DFT results

Within HSE06 (relaxed in HSE06), Cl_O in a-InGaZnO4 (original O-site coordination: Ga, Zn and In at 1.86, 1.97 and 2.21 Å, respectively) (remark: a learned potential made the glass; not checked against measurements; one site in one model; includes a lasting rearrangement of the glass) is found to have an E_CBM - E(+/-) of -0.64 eV.